DFT results

* diamond cubic Si (Fd-3m), vacancy of Si next to interstitial F, charge 0, spin 1/2, about Cs symmetry, nucleus: Si with 3 Si at 2.32 to 2.33 Å, with the most spin: DFT-HSE06 (remark: the isotropic part lacks core polarization) weakest principal silicon-29 hyperfine coupling -219 MHz, median-magnitude eigenvalue of A(²⁹Si) -220 MHz, ²⁹Si HF tensor principal value Aii (largest in magnitude) -406 MHz